Computed values

1. tetragonal V₄RuIr₅ (No. 123): r2SCAN number of electrons in occupied 3d states per V atom 3.9, barycentre of the filled part of the V 3d band referenced to the Fermi energy -2.09 eV, number of electrons in occupied 4d states per Ru atom 7.2, barycentre of the filled part of the Ru 4d band referenced to the Fermi energy -3.25 eV, number of electrons in occupied 5d states per Ir atom 7.9, barycentre of the filled part of the Ir 5d band referenced to the Fermi energy -3.60 eV